First-principles data

With WC, we obtain for Pb3S2Se (P-3m1) (remark: doubtful) a hole mass (harmonic mean over directions) of 0.107 m_e.

Calculations on SnSi2Ge3 (C222) with PBE yield a hole mass (harmonic mean over directions) of 0.095 m_e.

With PBE, we obtain for HfPtSi (F-43m) a hole mass (harmonic mean over directions) of 0.423 m_e.

With GLLB-SC, we obtain for NaSbTe2 (R-3m) (+1.2% uniaxial strain along [0001]) a hole mass (harmonic mean over directions) of 0.542 m_e.